Y6Bi3TeSe2 [C2/m], (010) face, 6.4-Å-thick slab / r²SCAN / E_surf 0.99 J/m²
W6Mo [Fmmm], (001) surface, 15.6 Å film / EAM (force field) / E_surf 2.57 J/m²
AgCu2 [I4/mmm], (110) face, 9.6-Å-thick slab / SevenNet-l3i5 (machine-learned potential) / E_surf 1.14 J/m²
Au2Ag3Cu2 [Cmmm], (110) face, 12.0-Å-thick slab / HSE06 (remark: doubtful: it includes the strain energy of another functional's geometry) / E_surf 1.01 J/m²
Ti2Pt [I4/mmm], (100) surface, 9.4 Å film / MS-PBEl (remark: doubtful: it includes the strain energy of another functional's geometry) / E_surf 2.36 J/m²
Pd3Cu [P63/mmc], (0001) face, 8.9-Å-thick slab / BEEF-vdW / E_surf 1.27 J/m²
Al3BNP3 [Cm], (010) surface, 8.7 Å film / r²SCAN / E_surf 0.58 J/m²
HfAuCuIn [F-43m], (110) face, 4.6-Å-thick slab / PBEsol / E_surf 1.26 J/m²